β-CsBiS₂
functional: r2SCAN
r2SCAN high-frequency relative permittivity: 5.36

cubic La3 Sc1 (Pm3̄m)
functional: r2SCAN+rVV10
magnetic moment per atom: 0.0 μ_B/atom

Ti3Re2Ag (P4/mmm)
functional: r2SCAN
formation energy from the elements: -0.3 eV/atom

orthorhombic N8 Si5 Sr2 (Pmn2₁), (1 0 0) surface plane
functional: r2SCAN
valence band maximum below the vacuum level: 5.4 eV

monoclinic Cr1 F5 Mn1 (C2/c)
functional: r2SCAN+U
Wulff shape elongation: 1.27
flatness of the Wulff polyhedron: 1.05
fraction of the Wulff shape covered by the predominant {hkl} family: 48 %
area-averaged γ of the equilibrium crystal shape (ECS): 0.63 J/m2
E_form (5 nm NP): -2.922 eV/atom
sphericity of the equilibrium crystal shape: 0.88

monoclinic Co3 Pb1 Sn5 (C2/m), (1 0 1̄) surface plane
functional: r2SCAN
surface energy: 0.9 J/m2

Lu2ZrO5 (P-1)
functional: derived from HSE06, and from the study of doping limits (r2SCAN, against HSE06's band edges)
separation of the n-type and p-type Fermi-level pinning energies: 2.34 eV

tetragonal dihafnium nitride (Hf₂N) (P4₂/mnm)
functional: r2SCAN
formation energy from the elements: -1.4 eV/atom

BiNi2ScO6 (R3)
functional: r2SCAN
shear modulus: 76 GPa
modulus of elasticity: 199 GPa

Zn3Ga2Ge3N8 (P-4), (102) surface
functional: r2SCAN
remark: may be polar
surface energy: 2.1 J/m2

cubic Cd2 N1 Ti4 (Fd3̄m), (1 0 0) surface plane
functional: r2SCAN
electron work function: 3.9 eV

hexagonal Ga1 Lu1 O3 (P6₃/mmc), (101̄1) surface plane
functional: r2SCAN
surface energy: 1.4 J/m2

triclinic Bi8 Ca8 Cl48 Cu1 K7 (P1)
functional: HSEsol
magnetic moment per atom: 0.0 μ_B/atom

Sc2Mg2Pd (I4/mmm)
functional: r2SCAN
formation energy from the elements: -0.4 eV/atom

cubic Hf1 Sn1 (P2₁3), (2 0 1) surface plane
functional: r2SCAN
electron work function: 4.0 eV

rhombohedral Ti1 V7 (R3̄m)
functional: PBEsol
incompressibility: 181 GPa

SmCoC2 (Cc)
functional: r2SCAN+rVV10
incompressibility: 182 GPa

orthorhombic Cd1 N2 Si1 (Pna2₁), neutral N vacancy (V(N))
functional: r2SCAN with the RPA's correction
RPA-corrected nitrogen vacancy formation energy: 4.16 eV

tetragonal Sb1 Te1 U1 (P4/nmm), (0 0 1) surface plane
functional: r2SCAN+rVV10
electron work function: 4.8 eV

orthorhombic Mg1 O3 V1 (Pnma), (1 0 0) surface plane, on: cation
functional: r2SCAN+U
CO adsorption energy at a metal or metalloid cation site: -0.50 eV

tetragonal Br1 Cu2 S1 (I4̄2d), (1 0 1) surface plane
functional: r2SCAN+rVV10
surface energy: 0.5 J/m2

MgIrIn (Pmmm)
functional: r2SCAN
magnetic moment per atom: 0.0 μ_B/atom

tetragonal Ge3 V5 (I4/mcm), no spin
functional: r2SCAN
formation energy from the elements: -0.4 eV/atom
expt.: Ge3 V5 (tetragonal, I4/mcm): formation enthalpy -331.8 kJ/mol (298 K)

tetragonal nickel(II) chromite (NiCr₂O₄) (I4₁md)
functional: HSE06
calculated VBM–CBM gap: 3.8 eV
expt.: NiCr2O4 (spinel, Fd-3m): optical gap 1.8 eV (ceramic, 298 K, UV-Vis absorption)